Crystal, Space group, Case, Method, Remark, Result, measured
monoclinic Bi2Sb2S3Te3, Cm, "Sn substituting for Bi (Sn(Bi)) (next to 6 S), 1 in 6", PBE+D3(BJ), -, substitution energy 0.19 eV, -
rhombohedral TaSiC2(11-20) surface, R3m, 6.4 Å film, PBEsol, -, electron affinity 4.16 eV, -
tetragonal YBaCuFeO5, P4mm, "N substituting for O (N(O)) (5-fold site), 10% N", PBEsol, -, lattice constant a 3.862 Å; lattice constant c 7.397 Å; mean distance from the doped site to its nearest neighbour 1.717 Å; change in volume per atom -1.359 %, -
B3 zirconium carbide, -, "neutral Zr vacancy (V(Zr)), 32-atom cell, C-rich", PBE, doubtful, formation energy 7.21 eV, -
HfWO4, Cmmm, "Si substituting for W, 1 in 4", PBEsol, -, substitution energy -2.78 eV, -
hexagonal HfReS2Se2, P-6m2, "As substituting for Se (As(Se)), under +2.4% of biaxial strain in the (0001) plane (on the ordered crystal's own axes), 1 in 8", rev-vdW-DF2, -, density of states within about 0.4 eV of the Fermi level 0.467 states/eV per atom, -
monoclinic ordered Sn0.625Ge0.125Si0.25, Cm, -, GFN1-xTB (tight binding), -, volume 29.1 Å³ per atom, -
orthorhombic yttrium tantalum silicide YTaSi2(010) surface, Pmc21, 5.3 Å film, PBEsol, -, mean distance to the nearest neighbour 2.573 Å; distance between the film's outermost nuclei 4.164 Å; shortest distance between two atoms 2.420 Å, -
orthorhombic ordered AlP0.6As0.4, Imm2, -, PET-MAD-S 1.6 (machine-learned potential), -, volume 21.5 Å³ per atom, -
rhombohedral scandium bismuth aluminum oxide ScBiAl2O6, R3, "Sn substituting for Bi (Sn(Bi)), 1 in 4", PBE, -, net spin moment of the cell 0.998 μB; largest spin moment on one atom 0.340 μB, -
trigonal Pt-Cu-Al compound Pt2CuAl2, P3m1, "Ru substituting for Pt (Ru(Pt)) (next to 5 Al, 3 Cu and 3 Pt), 1 in 12", PBE, -, density of states within about 0.4 eV of the Fermi level 0.441 states/eV per atom, -
trigonal platinum diarsenide(11-20) surface, P-3m1, 5.4 Å film, PBE, -, mean distance to the nearest neighbour 2.450 Å; distance between the film's outermost nuclei 3.438 Å; shortest distance between two atoms 2.447 Å, -
LuCu5, F-43m, "neutral Lu vacancy, 24-atom cell", r2SCAN+SOC, -, density of states within about 0.4 eV of the Fermi level 0.434 states/eV per atom, -
ScCl3, -, sheet, PBEsol, doubtful: it includes the strain energy of another functional's geometry, formation energy -2.21 eV per atom, -
monoclinic In2Al5GaAs5N3, Pm, -, r²SCAN, -, density of states within about 0.4 eV of the Fermi level 0.052 states/eV per atom; energy of mixing from In2Ga6As5N3 and In2Al6As5N3 in the Pm structure -1.018 meV/atom, -
orthorhombic lead titanium tin oxide Pb2TiSnO6, Amm2, "neutral O vacancy (V(O)) (site 4 of 5), 30-atom cell, from the pure elements", PBEsol, -, formation energy 3.43 eV, -
Mg3SSeTe, P3m1, "Sb substituting for Mg (next to 1 S and 3 Se), 1 in 12", MACE-MPA-0 (machine-learned potential), -, substitution energy 3.57 eV, -
B20 rhenium monosilicide(001) surface, -, 7.1 Å film, PBEsol, -, calculated band gap 0.00 eV, "bulk ReSi (FeSi type, P213): band gap = 0 eV (a metal, no gap)"
orthorhombic Li2Sr2CTe, Pmn21, -, MACE-MPA-0 (machine-learned potential), doubtful: it relaxed to a cell whose proportions differ from the given one's by over 8%, volume 23.7 Å³ per atom, -
monoclinic MoSTe, Cm, -, HSE06@PBE, -, calculated smallest direct gap 1.665 eV, -
rhombohedral Y2CO, R-3m, "Cl substituting for O (Cl(O)), 1 in 7", PBEsol, -, lattice constant a 3.524 Å; lattice constant c 17.13 Å; mean distance from the doped site to its 6 nearest neighbours 2.659 Å; change in volume per atom 3.130 %, -
2H-LaBr2, P63/mmc, "sheet, 2 layers", r2SCAN+D3(BJ), -, work function 4.11 eV, -
tetragonal gallium antimonide(100) surface, I-4m2, 16.3 Å film, r2SCAN+D3(BJ), doubtful: it includes the strain energy of another functional's geometry, surface energy 0.59 J/m², -
orthorhombic ordered SnS0.5Se0.5(100) surface, Pmn21, 8.2 Å film, SCAN, doubtful: it includes the strain energy of another functional's geometry, surface energy 0.40 J/m², -